First-principles data

| crystal | space group | functional | computed direct band gap [eV] | computed fundamental gap including spin–orbit effects [eV] |
|---|---|---|---|---|
| Li₂ZnGe₅ (lithium zinc germanide) | I4̄2d | HSE06 | 1.24 | 0.52 |